Simulation summary

Formula, Space group, Theory, Magnetic moment [μB per atom]
PaCr₂Li₃Se₆, #12, DFT (r2SCAN), 0.67
RuCo₃Sc₂, #194, DFT (r2SCAN), 0.70
FeLa₆Ge₂S₁₄, #143, DFT (r2SCAN), 0.17
PaCaTl₂Te₄, #10, r²SCAN+rVV10, 0.00
Ni₃CoNb₂, #194, DFT (r2SCAN), 0.50
K2TlCuBr5, Cmc21, r²SCAN+U+rVV10, 0.00
K2NpTiO6, Fm-3m, DFT (r2SCAN), 0.00
NpCeSr₂N₄, #10, DFT (r2SCAN), 0.38
NaNpSn2I8, P2/m, r²SCAN+U, 0.33
WNb₃S₈, #160, r²SCAN+rVV10, 0.21
Al₅CuTi₆, #65, DFT (r2SCAN), 0.00
MnCs₂I₄, #11, r²SCAN+U+rVV10, 0.00
GaLa₂Ca, #63, DFT (r2SCAN), 0.00
Ni₇Na₂O₁₄, #2, r²SCAN+U, 0.00
AgSeO₄, #2, DFT (r2SCAN), 0.00
PaSc₂Cs₂S₆, #12, r²SCAN+rVV10, 0.09